First-principles data

Formula, Space group, Case, Functional, Result, observed
Li3AlCrO5, Pna21, -, r²SCAN+U, crystallographic density D_x 2.89 g/cm3; energy relative to the most stable decomposition products 58 meV/atom, -
Mg₃Ta₂N₄, #11, -, r²SCAN, crystallographic density D_x 7.84 g/cm3; energy relative to the most stable decomposition products 41 meV/atom; cohesion energy 5.64 eV per atom; N(E_F) 0.10 per eV per atom, -
β-GaS, P63/mmc, no spin, r²SCAN+rVV10, crystallographic density D_x 3.91 g/cm3; cohesion energy 3.83 eV per atom, "GaS (hexagonal, P63/mmc): density 3.75 g/cm³"
HfGe₂N₄, #166, -, r²SCAN, crystallographic density D_x 7.43 g/cm3; energy relative to the most stable decomposition products 72 meV/atom; cohesion energy 5.42 eV per atom, -
Cs4SiBr3, P-42m, -, r²SCAN, crystallographic density D_x 3.47 g/cm3; energy relative to the most stable decomposition products 43 meV/atom; cohesion energy 2.94 eV per atom, -
Al₃B, #147, nonmagnetic calculation, r²SCAN, crystallographic density D_x 2.75 g/cm3; cohesion energy 4.12 eV per atom; N(E_F) 0.298 per eV per atom, -
InB, P21, -, r²SCAN, crystallographic density D_x 5.94 g/cm3; cohesion energy 4.20 eV per atom; N(E_F) 0.15 per eV per atom, -
Magnéli phase trivanadium pentoxide, #13, -, r²SCAN+U, crystallographic density D_x 4.69 g/cm3; energy relative to the most stable decomposition products -13 meV/atom, "density 4.72 g/cm³ (low-temperature phase, 298 K, calculated from X-ray cell)"
magnesium metal, #225, -, r²SCAN, crystallographic density D_x 1.78 g/cm3; cohesion energy 1.69 eV per atom; N(E_F) 0.431 per eV per atom, "Mg (HCP, P63/mmc): density 1.74 g/cm³ (298 K); Mg (P63/mmc): cohesive energy 145 kJ/mol (0 K)"
K₄FeTe₃, #9, -, r²SCAN, crystallographic density D_x 3.09 g/cm3; energy relative to the most stable decomposition products 71 meV/atom; cohesion energy 2.78 eV per atom, -
La₂PtGe, #11, -, r²SCAN, crystallographic density D_x 8.47 g/cm3; energy relative to the most stable decomposition products 36 meV/atom; cohesion energy 5.45 eV per atom; N(E_F) 0.31 per eV per atom, -
NiHf₂O₅, #63, -, r²SCAN+U, crystallographic density D_x 7.82 g/cm3; energy relative to the most stable decomposition products 105 meV/atom, -